Computed values

crystal & space group & method & result \\
\hline
potassium sodium lithium phosphide (KNaLiP$_{7}$) & P2$_{1}$2$_{1}$2$_{1}$ & r²SCAN & volume 24.4 A^3/atom \\
SbBO4 & I41/amd & HSE & E$_{form}$ -1.65 eV/atom \\
Nb$_{2}$O$_{3}$F$_{3}$ & C2/c & r2SCAN, from the Fermi surface & average plasma frequency 2.93 eV \\
Mg4Pd5Sn4 & P-43m & GGA-PBEsol & E$_{form}$ -0.59 eV/atom \\
Pb$_{2}$SnGeTe$_{4}$ & P1 & HSE & theoretical minimum direct band gap 0.99 eV; density 7.13 g/cm^3; decomposition energy (negative if stable) 28 meV atom⁻¹ \\
neodymium zinc germanide (Nd$_{2}$Zn$_{6}$Ge$_{3}$) & P$\bar{6}$2m & linear response in r2SCAN & λ 0.23 \\
zinc aluminum telluride & P$\bar{4}$2c & HSE & E$_{form}$ -0.60 eV/atom \\
nickel gallium oxide (NiGa$_{12}$O$_{19}$) & P1 & r²SCAN & density 5.95 g/cm^3; decomposition energy (negative if stable) 31 meV atom⁻¹; cohesive energy (E$_{coh}$) 4.90 eV/atom \\